Simulation summary

Crystal; Case; Functional; Remark; Lowest segregation energy relative to the same kind of site in bulk NiSi (negative if bound) [eV]
(110)-twinned MnP-type NiSi with Si replaced by C at the twin boundary; solute concentration per unit boundary area: 1.47 nm⁻²; DFT (PBEsol); not checked against measurements; -0.40